Computed values

| formula | symmetry | method | result |
|---|---|---|---|
| AgAuZr2 | P4mm | SevenNet-0 (machine-learned potential) | lowest optical phonon at the zone centre (negative if imaginary) 84.57 cm⁻¹ |
| InCdTlI2Br4 | C2 | r²SCAN+D3(BJ)-ATM | lowest optical phonon at the zone centre (negative if imaginary) 26.37 cm⁻¹; mean electronic relative permittivity 4.163; long-wavelength refractive index (mean over directions) 2.040 |